DD-RSH-CAM run on wurtzite CdS (P63mc), Sn on S's site (remark: a charge may not be stable) finished: (2+/+) double donor level above the valence band = 1.61 eV, (2+/+) double donor level below the conduction band = 1.20 eV, (+/0) donor level above the valence band = 1.82 eV, (+/0) donor level below the conduction band = 0.99 eV
PBEsol on r2SCAN geometries run on orthorhombic Mo2C (Pbcn), Co diffusing by the vacancy mechanism, substituting for Mo, with an Mo vacancy partner, cell setting a < c < b (remark: not checked against measurements; a lower path may be missing; activation energies built on it missed their lab check) finished: energy barrier for migration parallel to [001] = 2.68 eV, upper estimate of the hopping barrier for two-dimensional migration within the (010) plane = 2.98 eV, maximum saddle-point energy of the dopant-moving jumps, with the lowest dopant–vacancy pair as zero = 2.09 eV
r2SCAN+rVV10 run on single Y adatom on free-standing monolayer h-BN with a six-atom ring vacancy, initial adsorption site, periodic layer of 66 atoms per supercell finished: top filled electronic level, measured from the vacuum level on the side where the atom sits = -5.33 eV, ε_LUMO relative to E_vac on the atom's side = -3.23 eV
PBEsol + Landauer transport run on Ir(fcc)/W(bcc, 4 ML)/Ir(fcc) stack in the (111)/(110)/(111) orientation, bottom/middle/top, surface cell ratio 15:14:15, ε_max = 1.8%, in-plane rotation of close-packed rows between adjacent crystals 11° (lower interface), 11° (upper interface), leads co-oriented (remark: the same calculation in r2SCAN missed its lab check on sharp joins of pure metals; an idealized interface) finished: resistance-area product = 1.95 fΩ m², R̄ = 78.8 %, G/A (Landauer) = 0.4036 ×10¹⁵ S/m²
RPBE ΔSCF on r2SCAN+rVV10 geometries run on bare NiSi(010), in the setting Pnma, whose b is the shortest axis, Si atom (bonded to 3 C and Cl) of intact adsorbed SiMe3Cl, coverage 0.89 per nm² (remark: not checked against measurements; the thin slab distorts; the surface is metastable, as it has a lower form; at best metastable, as a reacted form is lower; the hole is probably overscreened in this small cell) finished: Si 2p3/2 core-level shift relative to Si bonded to 3 C and Cl in gas-phase SiMe3Cl (adsorbate-free surface's work function added) = -0.76 eV
HSE06 on r2SCAN geometries run on amorphous InGaZnO4 of low density (5.24 g/cm³), Ga atom (bonded to 4 O; 3.90 Å from the defect) at an O vacancy holding one H (charge -1; as H on metal; the missing O was bonded to 1 In and 2 Zn; nearest metals In at 1.7 Å, Zn at 1.8 Å, Zn at 1.9 Å, Zn at 2.5 Å and Zn at 3.2 Å) (remark: such values missed their lab check; a learned potential made the glass; metals trap two of the electrons, and in HSE06 such forms are almost never as stable as charge +1; the sign means little, as η is near 1) finished: ⁷¹Ga quadrupole coupling C_Q (eQV_zz/h) = 15.8 MHz
optB88-vdW//rev-vdW-DF2 run on splitting of cyclo[CH(SiCl)CHCHCHCH]* into cyclopentadienyl* and SiCl* on C54-type TiSi2(111) with Si termination (remark: the same calculation in rev-vdW-DF2 missed its lab check) finished: reaction barrier measured from the adsorbed reactant = 0.77 eV
DFT-r2SCAN run on tetragonal Ti2N (P4_2/mnm), W_Ti, chemical potentials bounded by the elemental phases or spontaneous vacancy formation, competing compounds not considered (remark: not checked against measurements) finished: defect formation energy of dissolved W, Ti-rich chemical potentials, bulk W reference = 1.62 eV, defect formation energy of dissolved W, N-rich chemical potentials, bulk W reference = -0.58 eV
r2SCAN + SOC + Boltzmann transport with a constant relaxation time run on hexagonal OsZrGe (P-62m), DFT-r2SCAN optimised crystal structure (remark: the same calculation in r2SCAN missed its lab check on Hall coefficients for a constant mean free path; a component's sign depends on the scattering that is assumed; so anisotropic that a polycrystal's value can lie far from the mean) finished: ordinary low-field Hall coefficient RH for B ∥ a at 295 K (negative for electrons) = 0.276 ×10⁻¹⁰ m³/C, initial slope dρ_H/dB of the ordinary Hall resistivity at 295 K for B ∥ c (negative if electron-like) = -14.8 ×10⁻¹⁰ m³/C, orientation-averaged normal Hall coefficient at 295 K (low field, negative for n-type conduction) = -4.75 ×10⁻¹⁰ m³/C
r2SCAN+rVV10 run on initially bare NiAl(110), after adsorbing 1.1 Br per nm², 0.92 nm² cell finished: mean Bader charge (added Br bonded to 1 Al and 2 Ni) = -0.62 e, mean Br-Ni bond length (added Br bonded to 1 Al and 2 Ni) = 2.539 Å, mean Br-Al bond length (added Br bonded to 1 Al and 2 Ni) = 2.538 Å
r2SCAN+rVV10 run on bare Cu(111), methanesulfonic acid adsorbed, 0.88 nm² cell finished: difference in cell dipole moment, after minus before adsorption (positive if its positive end points outward) = 0.01 e Å, adsorption-induced work function change = 0.00 eV, ΔZPE for adsorption = -0.02 eV, molar entropy of adsorption (harmonic) at 250 °C and 1 bar = -161 J/(mol K)
PBE0-D3(BJ)//ωB97X-D3(BJ) run on non-resonant production of the Se⁺/S⁻ ion pair by electron impact on gaseous SeS (remark: not checked against measurements) finished: 0 K thermochemical threshold energy = 11.64 eV
r2SCAN on HSE06 geometries run on c-In2O3, (V_In + Ga_In) complex, charge 0, spin 1/2, on the In site with 6 O at a mean 2.19 Å and the In site with 6 O at a mean 2.19 Å, about C1 symmetry, nucleus: In with 6 O at 2.13 to 2.45 Å, 2.45 Å from the atom with the most spin (remark: the isotropic part lacks core polarization) finished: isotropic hyperfine coupling constant a_iso for ¹¹⁵In = -38.0 MHz, anisotropic ¹¹⁵In hyperfine interaction constant b (A∥ = a + 2b) = 0.43 MHz
ωB97M-V/C-PCM//B3LYP-D4 run on Si–O bond cleavage by NH3 in the low-k organosilicate cluster model Si(CH3)3-OSiH3 in aqueous solution, plus 3 explicit H2O, etchant conc. 1 M, proceeding associatively (remark: this method missed its lab check; in ωB97M-V/SMD it lies below a neighboring minimum, so is no barrier from that side) finished: free energy of the Si–N bond-forming transition state TS1 relative to the isolated reactants at 25 °C = 75.5 kJ/mol
rev-vdW-DF2 run on pristine (-111) facet of monoclinic-phase ZrO2, ordered monolayer of the thiol C11H24S (R-SH → RS* + H*, R = undecyl, H* on a surface anion) (remark: not checked against measurements; a small difference, which magnifies errors; at one density or more, protons moved, so the layer isn't quite the equation's product) finished: incremental reaction energy per added molecule (2.25 → 4.51 nm⁻², negative if exothermic) = -1.6 eV
PBE0-D3(BJ) run on the gas-phase reaction CrF → Cr + F finished: initial-state Cr-F bond length for the ligand that is lost = 1.780 Å, total Wiberg-Mayer bond order to the leaving ligand = 0.65, relaxed bond force constant k_relaxed for the bond that dissociates = 357 N/m, q_Bader(LG), reactant (LG = leaving group) = -0.74 e, vertical electronic dissociation energy (unrelaxed fragments) = 465 kJ/mol
transition-state theory on r2SCAN+rVV10 run on one adsorbed N atom on the bare (10-10) surface of AlN (remark: this method missed its lab check on barriers; assumes that the spin changes freely along the path) finished: Γ_hop per path in the easiest direction at 25 °C = 4.8e-15 s⁻¹, Γ_hop per path in the easiest direction at 100 °C = 1.7e-09 s⁻¹, Γ_hop per path in the easiest direction at 250 °C = 0.0037 s⁻¹, Γ_hop per path in the easiest direction at 400 °C = 12 s⁻¹
r2SCAN+rVV10 run on amorphous SiO2 with 4.1 OH per nm², band of the Si-O stretch of OH bonded to Si (mixed with the bend of OH bonded to Si; motion of the slab's own bonds; one mode per cell) at the reacting site after the step O-H* + SiH2I2 → O-SiH2I* + HI, 1.5 nm² cell (remark: such values missed their lab check in r2SCAN+rVV10; one small patch, and a learned potential made the glass; the product may have lower forms) finished: harmonic wavenumber = 908 cm-1
ωB97M-V/C-PCM//B3LYP-D4 with no outer waters run on the aqueous equilibrium [TaO(OH)4(H2O)]⁻ + C2H5NO2 ⇌ [TaO(C2H4NO2)(OH)3]⁻ + 2 H2O, ligand, in any protonation state: glycinate (remark: not checked against measurements, and ωB97M-V/SMD's mean absolute error on binding constants is 8.1 log units) finished: base-10 logarithm of the equilibrium constant at 25 °C = 9.6
r2SCAN+rVV10 run on wurtzite AlN(0001) film sandwiched between Co-terminated CoAl(001) electrodes under short-circuit conditions, abrupt single-domain model, 8 cation planes across the film, CsCl-type CoAl lattice-matched to the film by strain, polarization pointing toward higher plane numbers (remark: not checked against measurements) finished: average Bader charge of the cations in cation plane 7 = 2.40 e, average Bader charge of the cations in cation plane 8 = 2.27 e
ωB97M-V//ωB97X-D3(BJ) run on gaseous TaI, name: tantalum monoiodide (remark: the singlet is spin-contaminated, so the true gap may differ much; a ground state's spin is unsure) finished: singlet–quintet electronic energy gap, E(singlet) − E(quintet) = 0.19 eV
PBEsol + defect scattering theory run on cubic Nb (Im-3m), P_Nb finished: Δρ0/c in the dilute limit = 4.89 μΩ cm per at.%
PBE0-D3(BJ)/SMD//B3LYP-D4 run on Si–Si bond scission in Si(OH)3-SiH3 (Si cluster model) by aqueous F⁻ in the presence of NH4⁺, 3 extra explicit H2O, [preassociated etchant] = 1 M, associative mechanism (remark: this method missed its lab check) finished: relative Gibbs energy of the pre-reactive complex (25 °C, separated reactants as zero) = 10.5 kJ/mol, free energy of the Si–F bond-forming transition state TS1 relative to the isolated reactants at 25 °C = 43.7 kJ/mol, Gibbs free energy at 25 °C of adduct intermediate Int1 referenced to the infinitely separated reactants = 29.2 kJ/mol, ΔG(separated reactants → TS2) for Si–Si bond cleavage at 25 °C = 56.8 kJ/mol, relative Gibbs energy ΔG of INT2 (bond cleaved, incoming group bound to the central atom, 25 °C, separated reactants as zero) = 28.8 kJ/mol, G(TS3, H transfer) − G(isolated reactants) at 25 °C = 26.6 kJ/mol
DFT-r2SCAN run on In-Zn-O in the amorphous phase (In:Zn at. ratio 1:3), Zn atom (bonded to 4 O; to 5 O without the defect; 2.66 Å from the defect) at an O vacancy holding one H (charge -1; as H on metal; the missing O was bonded to 3 In and 1 Zn; nearest metals In at 1.7 Å, Zn at 2.0 Å, Zn at 2.2 Å, Zn at 2.7 Å and Zn at 3.0 Å) (remark: not checked against measurements; a learned potential made the glass; it may ionize in a larger cell; metals trap two of the electrons, and in HSE06 such forms are almost never as stable as charge +1; without the cell's charged background, about 0.2 eV higher per unit of positive charge; with the core hole its sign may differ) finished: Zn 1s BE shift (initial state only) vs. mean Zn BE of the defect-free film = 0.22 eV, initial-state contribution to the Zn 1s binding energy shift, referenced to the same atom with no defect present = 0.28 eV
PBEsol on rescaled r2SCAN geometries (VASP) run on hexagonal SiC (P6_3mc), C on Si's site at the triple Shockley stacking fault (5,3) on (0001), polytype: 4H, Zhdanov order: towards the Si face, charge: 0, reference: same defect at the cubic site in bulk (remark: not checked against measurements) finished: site energy E_site in cubic (ABC) stacking at a distance of 0.9 Å from the central plane of the fault in the anion-face direction = 0.023 eV, E_site at d = 1.6 Å from the fault center (cation-face side, hexagonal layer) = 0.043 eV, site energy ΔE in a cubic stacking environment, 4.1 Å from the centre of the planar defect towards the cation-terminated face = -0.010 eV
DD-PBE0 on HSE06 geometries run on β-Si3N4 (P6_3/m), Ge_N, charge +2, spin 1/2, on the N site with 3 Si at a mean 1.73 Å, about C1 symmetry, nucleus: Si with 3 N at 1.70 to 1.71 Å and 1 Ge at 2.23 Å, 2.23 Å from the atom with the most spin (remark: this charge is never the stable one; the isotropic part lacks core polarization) finished: ²⁹Si isotropic hyperfine coupling constant = -13.9 MHz, axial component b of the ²⁹Si hyperfine tensor (A∥ = a + 2b) = -4.45 MHz
RPBE on rescaled r2SCAN geometries run on tetragonal Al2Cu (I4/mcm), H-N pair (interstitial H and interstitial N), θ phase, 96-atom host supercell, pair separation 1.03 Å, 2 common host neighbors, H coordinated by 3 Al and N by 3 Al (remark: not checked against measurements) finished: pair binding energy (positive when binding is favorable) = -0.933 eV
rev-vdW-DF2//r2SCAN+rVV10 run on bare Ru(0001), reaction Ru(PhEt)(Et-chd) → Ru(PhEt)* + Et-chd* (Ru(PhEt)(Et-chd) = (1-ethyl-1,4-cyclohexadiene)(ethylbenzene)ruthenium) at a full inhibitor layer of butylphosphonic acid (bound by BuPO3H2 → PC4H10O3* + ½ H2; 5.7 per nm²), 1.57 nm² cell (remark: not checked against measurements; a surface atom is drawn up, over an unknown barrier; crowded by its periodic images; from a constrained structure, not a true saddle; its electronic state is in doubt; the reference layer relaxed to a lower form) finished: ETS − EIS, with the adsorbed state as initial state (IS) = 7.53 eV
DFT-PBEsol run on wurtzite-structure AlN with 8.33% of its cation sites occupied by Gd, (0001) film, biaxial strain ε = -3%, one quasi-random cation arrangement in an Al44Gd4N48 cell (remark: the same calculation in r2SCAN+rVV10 missed its lab check) finished: square of the thickness-mode electromechanical coupling factor kt = 3.4 %
LAK on r2SCAN geometries run on amorphous phase of In-Ga-Zn-O with 3:1:2 cation stoichiometry, O atom (bonded to 3 In; 2.90 Å from the defect) at interstitial H (charge -1; as H on metal; nearest metals In at 1.7 Å, Ga at 2.9 Å, In at 3.0 Å, In at 3.4 Å and In at 3.4 Å) (remark: such values missed their lab check; a learned potential made the glass; usually not the lowest form at this charge) finished: ¹⁷O quadrupole coupling constant (C_Q) = 3.60 MHz
ωB97M-V/SMD//B3LYP-D4 run on aqueous cleavage of the Si-N bond of Si(NHSiH3)2(OH)-NHSiH3 (a cluster model of silicon nitride) by NH2OH (by its O), plus 3 explicit H2O, etchant conc. 1 M, proceeding associatively (remark: this method missed its lab check) finished: relative Gibbs energy of the pre-reactive complex (25 °C, separated reactants as zero) = 17.9 kJ/mol, free energy of the Si–O bond-forming transition state TS1 relative to the isolated reactants at 25 °C = 56.9 kJ/mol, Gibbs free energy at 25 °C of adduct intermediate Int1 referenced to the infinitely separated reactants = 52.0 kJ/mol, relative Gibbs energy of TS2 (hydrogen transfer, 25 °C, separated reactants as zero) = 65.5 kJ/mol, Gibbs free energy change from the separated reactants to the second intermediate, an adduct, at 25 °C = 30.7 kJ/mol, free energy of adduct intermediate IM3 with respect to the isolated reactants at 25 °C = 31.3 kJ/mol
harmonic transition-state theory on rev-vdW-DF2 run on *CH3OH → *CH3O + *H on TaSi2(10-12) (Si-terminated) (remark: this method missed its lab check on barriers; the surface itself rearranges) finished: log10(k1/s⁻¹), forward step, T = 200 °C = 9.8, log10(k1/s⁻¹), forward step, T = 300 °C = 10.4, log10(k1/s⁻¹), forward step, T = 400 °C = 10.8, lg(k_rev/s⁻¹) at 300 °C, site-normalised, unit coverages = -0.1, log10 of the reactive sticking coefficient at 300 °C = -1.3